Simulation summary

LuScTa2O8 in P2 was studied in MACE-MPA-0 (machine-learned potential), where its heat of formation equals -3.42 eV/atom.
SrHfI2 in P-3m1 was studied in GGA-PBEsol, where its heat of formation equals -0.61 eV/atom.
Within GGA-PBE, tetragonal LiCdAsO₄ in I-4 is found to have a heat of formation of -1.49 eV/atom.
CoAl2O4 in Fd-3m was studied in GGA-PBE (remark: doubtful: it includes the strain energy of another functional's geometry), where its heat of formation equals -2.39 eV/atom. Experiment gives it a formation enthalpy of -1947 kJ/mol (298 K).